We ran r2SCAN on Bi2CuMnO6 [P21/c] and found that its formation energy is -1.36 eV atom⁻¹. When Tl5Co2Cl10 [P2] is calculated with r2SCAN+U, the formation energy is -1.06 eV atom⁻¹. We ran r2SCAN on Ba2(BO3)(NO3) [P21/m] and found that its formation energy is -2.19 eV atom⁻¹. We ran r2SCAN+U+rVV10 on W2HBr5 [Ama2] and found that its formation energy is -0.45 eV atom⁻¹. When CuH4TeO6 [C2] is calculated with PBE, the formation energy is -0.87 eV atom⁻¹. When BaAs2O6 [I4122] is calculated with r2SCAN, the formation energy is -1.81 eV atom⁻¹. When YCCl [C2/m] is calculated with PBE, the formation energy is -1.29 eV atom⁻¹. We ran r2SCAN+rVV10 on RbCoCl3 [P4/mmm] and found that its formation energy is -1.56 eV atom⁻¹.